[DFT-r2SCAN] TmCo6Ge6 (P6/mmm): interband ε2 at 3 eV = 15, interband ε2 at 5 eV = 14